First-principles data

Compound	Space group	System	Method	Remark	Result
Sb2SeTe2	R3m	two-dimensional (2D) nanosheet, 3-layer	PBE+D3(BJ)	doubtful	ionisation energy 5.25 eV
Ru3IrO8	C2/m	neutral B interstitial, 24-atom cell, from the pure elements	DFT-PBE	-	energy of formation -0.87 eV
MnNiTi2O6	R3	neutral Mn vacancy, 40-atom cell	DFT-PBE	-	net μ_spin per cell 5 Bohr magnetons; largest atomic spin magnetic moment 3.601 Bohr magnetons
half-Heusler NiMnSb	F-43m	(110) surface, 4.2 Å film	DFT-PBE	-	mean nearest-neighbour (NN) spacing 2.431 Å; height difference between the highest and lowest nuclei in the film 2.350 Å; minimum nearest-neighbour distance 2.372 Å
Sb2Ge3O9	P63/m	sheet, 1 layer	r2SCAN+rVV10	-	ionisation energy 6.66 eV
manganese diboride (MnB2)	P6/mmm	neutral native B interstitial, supercell size: 24 atoms, chemical potential limit: B-rich	DFT (LDA)	doubtful: it includes the strain energy of another functional's geometry	energy of formation 3.36 eV
Ga2AlN3	Cm	neutral vacancy on the Ga sublattice (site 1 of 4), 24-atom host supercell, chemical potentials taken from the elemental phases	DFT-PBEsol	-	energy of formation 7.55 eV
Pt2GeSi	-	(100)-oriented slab, ~10 Å slab cut parallel to {110} of the tetragonal parent structure, with Ti occupying the outermost Ge sites	DFT-PBEsol	-	density of states within about 0.2 eV of the Fermi energy 0.470 states/eV per atom